With r2SCAN+rVV10//rev-vdW-DF2, we obtain for the reaction Ir(CH2CHCHCH2)(Cp)* → Ir(CH2CHCCH2)(Cp)* + H* on Ir(211) precovered with 7.7 CO per nm² (1.82 nm² of surface per periodic cell) (remark: the same calculation in rev-vdW-DF2 missed its lab check on clean surfaces' barriers) an activation barrier from the adsorbed reactant of 0.93 eV and an energy of the transition state relative to the gas-phase reactant of -2.53 eV.